Simulation summary

MnCo4Ni3 in P-4m2 (+0.8% biaxial strain in the (100) plane) was studied in PBEsol, where its mean density of states in a window of roughly ±0.2 eV centred on EF equals 1.178 states/eV per atom, its degree of spin polarisation around EF equals -32.08 %, its maximum local spin moment equals 2.719 Bohr magnetons, its energy relative to the unstrained structure equals 0.922 meV/atom and its mean in-plane normal stress in the tension-positive convention equals 1.876 GPa.
SrCaRu2O6 in I-42m (+2% uniaxial strain along [100], other dimensions held) was studied in LDA, where its mean density of states in a window of roughly ±0.2 eV centred on EF equals 0.819 states/eV per atom, its energy relative to the unstrained structure equals 2.887 meV/atom and its uniaxial stress (tension positive) equals 4.727 GPa.
Within PBE, WSnS4 in Cmmm is found to have a mean density of states in a window of roughly ±0.2 eV centred on EF of 0.447 states/eV per atom.
Within r2SCAN+rVV10, a sheet of TaTeSe (on the lattice of MoTeSe) is found to have a mean density of states in a window of roughly ±0.2 eV centred on EF of 0.916 states/eV per atom.
Within PBE, TaNb3C4 in Pmmm (+1.5% uniaxial strain along [001]) is found to have a mean density of states in a window of roughly ±0.2 eV centred on EF of 0.349 states/eV per atom.
Within PBEsol, HfTiGe2 in Amm2 (+2% biaxial strain in the (001) plane) is found to have a mean density of states in a window of roughly ±0.2 eV centred on EF of 0.492 states/eV per atom, an energy relative to the unstrained structure of 9.408 meV/atom and a mean in-plane normal stress in the tension-positive convention of 4.235 GPa.
Within PBEsol, phosphorus(III) oxide in P-3m1 (at 3 GPa) is found to have a mean density of states in a window of roughly ±0.2 eV centred on EF of 0.140 states/eV per atom.
Mg3ZnN in Pm-3m was studied in PBE, where its mean density of states in a window of roughly ±0.2 eV centred on EF equals 0.341 states/eV per atom, its shear modulus (VRH average) equals 48.46 GPa, its aggregate Young's modulus Y (VRH) equals 118.5 GPa, its elastic modulus C11 equals 124.5 GPa, its elastic modulus C12 equals 44.56 GPa and its elastic modulus C44 equals 55.12 GPa.
GdLaPd4 in F-43m (+2% biaxial strain in the (001) plane) was studied in r2SCAN (remark: doubtful), where its mean density of states in a window of roughly ±0.2 eV centred on EF equals 0.327 states/eV per atom and its degree of spin polarisation around EF equals 9.90 %.
Within PBEsol, Ti4AlSi3 in Pm (-1.6% biaxial strain in the (010) plane) is found to have a mean density of states in a window of roughly ±0.2 eV centred on EF of 0.517 states/eV per atom, an energy relative to the unstrained structure of 6.575 meV/atom and a mean in-plane normal stress in the tension-positive convention of -4.317 GPa.
Within LDA, Y2BiO2 in I4/mmm (+1.5% biaxial strain in the (001) plane) (remark: doubtful) is found to have a mean density of states in a window of roughly ±0.2 eV centred on EF of 0.124 states/eV per atom.
HfSc3N4 in Pm-3m was studied in RPBE, where its mean density of states in a window of roughly ±0.2 eV centred on EF equals 0.151 states/eV per atom.
CdIn2SnSb4 in Cm was studied in PBEsol (remark: doubtful), where its mean density of states in a window of roughly ±0.2 eV centred on EF equals 0.052 states/eV per atom.
Within PBE+D3(BJ), HfPtSe2Te2 in Pm (-1.5% biaxial strain in the (100) plane) is found to have a mean density of states in a window of roughly ±0.2 eV centred on EF of 0.271 states/eV per atom, an energy relative to the unstrained structure of 3.582 meV/atom and a mean in-plane normal stress in the tension-positive convention of -1.503 GPa.
CaFeCO2 in P4/mmm was studied in PBE, where its mean density of states in a window of roughly ±0.2 eV centred on EF equals 0.346 states/eV per atom, its degree of spin polarisation around EF equals -5.22 % and its maximum local spin moment equals 2.086 Bohr magnetons.
MnCoAlSi in F-43m (+1.5% uniaxial strain along [111]) was studied in vdW-DF-C09 (remark: doubtful), where its mean density of states in a window of roughly ±0.2 eV centred on EF equals 0.752 states/eV per atom.